{"formula": "C5H5FAtN", "sg": "P2_1/m, no. 11", "xc": "rVV10", "enthalpy of formation [eV/atom]": -0.26}